When the (11-20) face of ordered Hg₀.₂₅Zn₀.₇₅Se in No. 156 (8.1 Å slab) is calculated with HISS, the theoretical lowest direct band-gap energy E_dir is 2.749 eV. When the (101) face of BaAl₂Si₂ in No. 139 (12.0 Å slab) is calculated with SOGGA, the work function Φ is 4.19 eV. We ran DFT-PBEsol on the neutral Ge vacancy (site 1 of 3) in Ge₇C in No. 160 (-1.6% biaxial (111) strain, 32-atom supercell, Ge-rich conditions) and found that its ΔE_f is 1.39 eV. We ran DFT-PBEsol on Sr substituting for Rb in RbCuF3 in Cmmm (1 in 6) and found that its electronic density of states near the Fermi level (within about 0.4 eV) is 0.362 states/eV per atom.